{"compound": "SbP₅", "space_group": "Cm, #8", "system": "-4.5% equibiaxial strain in (001), other strain components zero", "method": "r2SCAN+D3(BJ)", "mean nearest-neighbour (NN) spacing [Å]": 2.272, "smallest first-neighbour distance of antimony [Å]": 2.500, "longest Sb–neighbour distance in the first coordination sphere [Å]": 2.876}
{"compound": "Co₂Al₃", "space_group": "P3̄m1, #164", "system": "biaxially strained by +2% in the (112̄0) plane", "method": "r2SCAN", "(112̄0) out-of-plane strain [%]": -1.388}
{"compound": "CaTiCl₅", "space_group": "C2/c, #15", "method": "vdW-DF2", "remark": "doubtful", "CBM effective mass [m₀]": 3.25}
{"compound": "Mg₂Sn₅S₅Se₂", "space_group": "R3m, #160", "system": "biaxially strained by -0.8% in the (101̄0) plane", "method": "PBEsol", "atomic volume [A^3/atom]": 23}
{"compound": "MgMnNi₂N", "space_group": "P4/mmm, #123", "method": "MACE-MPA-0 (machine-learned potential)", "enthalpy of formation [eV atom⁻¹]": -0.2}
{"compound": "ScSe3", "space_group": "Cmcm", "system": "+2.4% uniaxial strain along [010]", "method": "r2SCAN+D3(BJ)", "longest Sc–neighbour distance in the first coordination sphere [Å]": 2.964, "average transverse strain [%]": -0.102}
{"compound": "Sr₂Au₂Bi", "space_group": "Cmmm, #65", "method": "r2SCAN+SOC", "enthalpy of formation [eV atom⁻¹]": -0.9}
{"compound": "Mg₃La₂O₆", "space_group": "R3m, #160", "method": "HSE06", "calculated lowest direct bandgap [eV]": 2.474, "hole effective mass (harmonic mean over directions) [m₀]": 2.514}
{"compound": "Pb4MnSe2Te3", "space_group": "I4mm", "system": "+2.4% biaxial strain in the (001) plane", "method": "TPSSh", "remark": "not the ground state", "calculated E_g [eV]": 0.9}
{"compound": "HfWZr₂C₄", "space_group": "R3̄m, #166", "method": "r2SCAN", "enthalpy of formation [eV atom⁻¹]": -0.8}
{"compound": "YScInN₃", "space_group": "Imm2, #44", "system": "under uniaxial strain of +0.75% in the [001] direction", "method": "MS2", "atomic volume [A^3/atom]": 13}
{"compound": "Li₂PbSnS₂Se₂", "space_group": "P4̄2m, #111", "system": "P2 site ordering, fraction of unlike pairs = 67%", "method": "r2SCAN", "atomic volume [A^3/atom]": 24}